DFT results

| Formula | System | Method | Remark | Ga Bader charge (ground state) [e] | QTAIM charge of Ga in the presence of the core hole, including the hole's charge [e] | CLS_max − CLS_min for Ga 2p3/2 over like atoms (initial state) [eV] |
|---|---|---|---|---|---|---|
| adsorbate-free β-Ga2O3(010) | surface Ga atom (bonded to 3 O, and to Cl of the adsorbate; level with the adsorbate-free surface's top heavy atom; one of 2 alike) beside intact adsorbed HfCl4, 0.73 nm⁻² coverage | r2SCAN on r2SCAN+rVV10 geometries | the surface is metastable, as it has a lower form; at best metastable, as a reacted form is lower; a bond of the surface opens | 1.84 | 2.18 | 0.06 |